According to HSE06 hybrid DFT, Zn7P (Fm-3m) (on the lattice of Cu7P) has a density of states within about 0.2 eV of the Fermi energy of 0.237 states/eV per atom.
According to HSE06 hybrid DFT, trigonal BaPdSbO6 (P312, no. 149) has a V/N of 15.4 Å3/atom.
At the DFT (PBEsol) level, rhombohedral Ga (R-3m, no. 166) (at a pressure of 1 GPa) shows a wavenumber of the lowest-lying optical phonon at the Brillouin zone centre (negative if imaginary) of 17.26 cm^-1.
At the PET-OMat-S (machine-learned potential) level, monoclinic Sr4CdHgAs4 (Cm, no. 8) (remark: without LO-TO splitting) shows a highest Γ-point phonon frequency of 166 cm^-1.